DFT results

Formula, Space group, Case, Functional, Remark, Energy measured from that of the P6/mmm ordering with an unlike-pair fraction of 67% [meV per atom]
MgLu2B6, P6/mmm, P6/mmm order with 33% unlike pairs, WC, doubtful: it includes the strain energy of another functional's geometry, 8.293